Calculated properties

CaNi2Si2 (I4/mmm, tetragonal) by GGA-PBEsol -> elastic stiffness constant C33 185.5 GPa, elastic stiffness constant C44 67.76 GPa, ν (Hill average) 0.284, polycrystalline P-wave velocity 6.370 km/s, transverse wave speed c_T in a polycrystalline solid 3.499 km/s, Debye temperature (elastic) 471.7 K
cristobalite-type BPO4 (I-4, tetragonal) by GGA-PBEsol -> elastic stiffness constant C33 160.1 GPa, elastic stiffness constant C44 62.11 GPa, ν (Hill average) 0.110, polycrystalline P-wave velocity 7.042 km/s, transverse wave speed c_T in a polycrystalline solid 4.660 km/s, Debye temperature (elastic) 689.9 K
ordered InP0.75Sb0.25 (I-42m, tetragonal) by GGA-PBEsol -> elastic stiffness constant C33 83.87 GPa, elastic stiffness constant C44 37.77 GPa, ν (Hill average) 0.292, calculated Vickers hardness (empirical relation) 4.317 GPa, polycrystalline P-wave velocity 4.370 km/s, transverse wave speed c_T in a polycrystalline solid 2.369 km/s
tetragonal BaWO4 by GGA-PBEsol -> elastic stiffness constant C33 83.08 GPa, elastic stiffness constant C44 26.65 GPa, ν (Hill average) 0.325, polycrystalline P-wave velocity 3.860 km/s, transverse wave speed c_T in a polycrystalline solid 1.968 km/s, Debye temperature (elastic) 258.1 K
ordered Ga0.5Al0.5Sb (P-4m2, tetragonal), +2.4% biaxial strain parallel to (001) by GGA-PBEsol -> elastic stiffness constant C33 68.63 GPa, elastic stiffness constant C44 38.05 GPa, E_strained − E_unstrained 7.671 meV/atom, mean in-plane stress (negative in compression) 1.818 GPa, ν (Hill average) 0.243, polycrystalline P-wave velocity 4.246 km/s
Y2ScAlN4 (R-3m, rhombohedral) by GGA-PBEsol -> elastic stiffness constant C33 396.7 GPa, elastic stiffness constant C44 120.2 GPa, ν (Hill average) 0.250, polycrystalline P-wave velocity 8.094 km/s, transverse wave speed c_T in a polycrystalline solid 4.674 km/s, Debye temperature (elastic) 674.6 K
delafossite CuRhO2 (R-3m) by GGA-PBEsol -> elastic stiffness constant C33 424.0 GPa, elastic stiffness constant C44 27.12 GPa, ν (Hill average) 0.387, polycrystalline P-wave velocity 5.916 km/s, transverse wave speed c_T in a polycrystalline solid 2.544 km/s, Debye temperature (elastic) 378.7 K
rutile OsO2 by GGA-PBEsol -> elastic stiffness constant C33 691.1 GPa, elastic stiffness constant C44 103.3 GPa, ν (Hill average) 0.363
Hf2NbC2N (P3m1) by GGA-PBEsol -> elastic stiffness constant C33 493.5 GPa, elastic stiffness constant C44 214.4 GPa, polarization-averaged intraband plasma energy 4.822 eV, ab-plane unscreened plasma frequency 5.141 eV, free-carrier plasma energy in the c direction 4.111 eV, directionally averaged resistivity–mean free path product 13.85 10⁻¹⁶ Ω m²
HfZr3Al2C2 (P3m1, trigonal) by GGA-PBEsol -> elastic stiffness constant C33 243.4 GPa, elastic stiffness constant C44 97.39 GPa, ν (Hill average) 0.202, polycrystalline P-wave velocity 6.404 km/s, transverse wave speed c_T in a polycrystalline solid 3.914 km/s, Debye temperature (elastic) 502.1 K
GaBAs2 (P-4m2, tetragonal), +1.2% biaxial strain parallel to (001) by GGA-PBEsol -> elastic stiffness constant C33 168.7 GPa, elastic stiffness constant C44 78.96 GPa, E_strained − E_unstrained 2.465 meV/atom, mean in-plane stress (negative in compression) 1.984 GPa, ν (Hill average) 0.209, polycrystalline P-wave velocity 5.805 km/s
B2AsBi (P-4m2, tetragonal) by GGA-PBEsol -> elastic stiffness constant C33 201.4 GPa, elastic stiffness constant C44 100.4 GPa, ν (Hill average) 0.179, polycrystalline P-wave velocity 5.403 km/s, transverse wave speed c_T in a polycrystalline solid 3.378 km/s, Debye temperature (elastic) 433.6 K